r2SCAN, with independent particles predicts that Ag$_{6}$InMg$_{2}$ [P4$_{2}$/mnm, tetragonal] has an imaginary part of the film's refractive index at 365 nm of 2.76 and a film refractive index at 365 nm of 0.86.

hybrid DFT (HSE06) gives Ruddlesden-Popper Ba2ZrO4 [I4/mmm] a calculated band gap E$_{g}$ of 4.60 eV.